First-principles data

Ge2SiN4 in P21/m, -2.4% biaxial strain in the (010) plane by PBE0@PBE => calculated smallest direct gap 5.265 eV
EuZrS2F2 in P4mm by PBEsol => formation energy -2.7 eV/atom
sphalerite ZnTe by LDA => calculated smallest direct gap 1.380 eV [expt.: band gap = 2.28 eV (zincblende, 300 K)]
Cu2Zn3O5 in #160 by LDA (remark: doubtful) => volume 11 Å³/atom